Simulation summary

Tc2NdKO6 in R32, no. 155 was studied in DFT (r2SCAN), where its V/N equals 12.2 Å3/atom.
Ga8C in C2, no. 5 was studied in DFT (r2SCAN), where its V/N equals 18.3 Å3/atom.
IrInCoS4 in Cm, no. 8 was studied in r2SCAN+rVV10, where its V/N equals 18.6 Å3/atom.
Within hybrid DFT (HSE06), Fe2Cu20O13 in C2, no. 5 is found to have a V/N of 13.5 Å3/atom.
Within DFT (r2SCAN), Be2Re in P6/mmm, no. 191 is found to have a V/N of 9.7 Å3/atom.
Within r2SCAN+rVV10, PdBiLaS5 in Pc, no. 7 is found to have a V/N of 21.9 Å3/atom.
Within r2SCAN+rVV10, Mg3CuSbF5 in Pmn2_1, no. 31 is found to have a V/N of 13.0 Å3/atom.
AlSc2LaSrBaO8 in Pc, no. 7 was studied in DFT (r2SCAN), where its V/N equals 13.9 Å3/atom.
CsMn4AsS3 in P42/m was studied in hybrid DFT (HSE06), where its V/N equals 24.6 Å3/atom.
TaHfGaN4 in P4_1, no. 76 was studied in DFT (r2SCAN), where its V/N equals 12.1 Å3/atom.
MoFeMn2O6 in R3, no. 146 was studied in r2SCAN+U, where its V/N equals 11.1 Å3/atom.
Within DFT (r2SCAN), CoMnAs in F-43m, no. 216 is found to have a V/N of 14.2 Å3/atom.
Within DFT (r2SCAN), WIn2O3 in Pmmm, no. 47 is found to have a V/N of 16.7 Å3/atom.
Within r2SCAN+U+rVV10, VLaF7 in P2_1/c, no. 14 is found to have a V/N of 13.0 Å3/atom.
Within DFT (r2SCAN), tristrontium diantimonide in Pnma, no. 62 (no spin) is found to have a V/N of 38.1 Å3/atom.
CaFeO3 in Pnma was studied in r2SCAN+U, where its V/N equals 10.7 Å3/atom.